post-reaction complex for the gas-phase ligand metathesis AlHF2 + SiH4 → AlH2F + SiH3F, singlet / ωB97M-V//ωB97X-D3(BJ) (remark: not checked against measurements) / enthalpy at 298 K relative to the separated reactants 7.1 kJ/mol
product complex of the gas-phase protolysis NbCp(CO)4 + N2H4 → Nb(NH2NH)(CO)4 + CpH, singlet / r2SCAN-D4//ωB97X-D3(BJ) (remark: not checked against measurements) / enthalpy at 298 K relative to the separated reactants 100.0 kJ/mol
intermediate in the gas-phase ligand metathesis B(CH2CH3)(CH3)2 + Zn(C2H5)2 → B(CH2CH3)2(CH3) + Zn(C2H5)(CH3), singlet, with both the old and the new bonds / PBE0-D3(BJ)//ωB97X-D3(BJ) (remark: not checked against measurements) / enthalpy at 298 K relative to the separated reactants -7.9 kJ/mol
complex formed between WO2Cl2 and SiCl3 prior to the gas-phase abstraction yielding WO2Cl and SiCl4, doublet / ωB97M-V//ωB97X-D3(BJ) (remark: not checked against measurements; strong spin-orbit coupling is left out) / enthalpy at 298 K relative to the separated reactants -14.0 kJ/mol
product-side complex in the gas-phase protolytic ligand exchange WBr4F + HF → WBr3F2 + HBr, doublet / ωB97M-V//ωB97X-D3(BJ) (remark: not checked against measurements; strong spin-orbit coupling is left out) / enthalpy at 298 K relative to the separated reactants -58.3 kJ/mol
reactant complex of the gas-phase protolysis YCp3 + N2H4 → Y(NH2NH)Cp2 + CpH, singlet / PBE0-D3(BJ)//ωB97X-D3(BJ) (remark: not checked against measurements) / enthalpy at 298 K relative to the separated reactants -80.1 kJ/mol
the product complex of the gas-phase abstraction NbH3Cp2 + Cl → NbH2Cp2 + HCl, doublet / PBE0-D3(BJ)//ωB97X-D3(BJ) (remark: not checked against measurements) / enthalpy at 298 K relative to the separated reactants -214.5 kJ/mol
the product complex of the gas-phase protolysis MoH(O)2Br + H2 → MoH2(O)2 + HBr, singlet / ωB97M-V//ωB97X-D3(BJ) (remark: not checked against measurements) / enthalpy at 298 K relative to the separated reactants 105.1 kJ/mol
initial complex of MoO2(CH3)Cl with Al(CH3)3 on the gas-phase ligand-exchange pathway to MoO2(CH3)2 + Al(CH3)2Cl, singlet / PW6B95-D3(BJ)//ωB97X-D3(BJ) (remark: not checked against measurements) / enthalpy at 298 K relative to the separated reactants -84.4 kJ/mol
reactant-side complex (gas-phase protolysis, Ti(CH3)Cl3 + CH3OH → Ti(CH3O)(CH3)Cl2 + HCl), singlet / r2SCAN-D4//ωB97X-D3(BJ) (remark: not checked against measurements) / enthalpy at 298 K relative to the separated reactants -43.2 kJ/mol
post-reaction complex of the abstraction CoH(PF3)4 + OH → Co(PF3)4 + H2O in the gas phase, doublet / PW6B95-D3(BJ)//ωB97X-D3(BJ) (remark: not checked against measurements) / enthalpy at 298 K relative to the separated reactants -242.0 kJ/mol
reactant complex of the gas-phase insertion TaH3Cp2 + SiHCl → TaH2(SiH2Cl)Cp2, singlet / r2SCAN-D4//ωB97X-D3(BJ) (remark: not checked against measurements) / enthalpy at 298 K relative to the separated reactants -108.2 kJ/mol
reactant complex of the gas-phase protolysis Al(CH3CH(CH3)O)(CH3)2 + CH3C(O)OH → Al(CH3C(O)O)(CH3)2 + CH3CH(CH3)OH, singlet / ωB97M-V//ωB97X-D3(BJ) (remark: not checked against measurements) / enthalpy at 298 K relative to the separated reactants -52.7 kJ/mol
intermediate in the gas-phase ligand metathesis RuOF4 + AlI3 → RuOF3I + AlFI2, singlet, with both the old and the new bonds / r2SCAN-D4//ωB97X-D3(BJ) (remark: not checked against measurements) / enthalpy at 298 K relative to the separated reactants -142.3 kJ/mol
intermediate of the gas-phase ligand exchange Rh(acac)(cod) + Al(CH3)2Cl → Rh(cod)Cl + Al(acac)(CH3)2, singlet, with both the old and the new bonds; acac: acetylacetonate, cod: 1,5-cyclooctadiene / ωB97M-V//ωB97X-D3(BJ) (remark: not checked against measurements) / enthalpy at 298 K relative to the separated reactants -105.5 kJ/mol
reactant complex of the gas-phase oxidative addition Ru(Me-amd)2(CO) + CH3CH2I → Ru(Me-amd)2(C2H5)I(CO), singlet; Me-amd: N,N'-dimethylacetamidinate / r2SCAN-D4//ωB97X-D3(BJ) (remark: not checked against measurements) / enthalpy at 298 K relative to the separated reactants -65.1 kJ/mol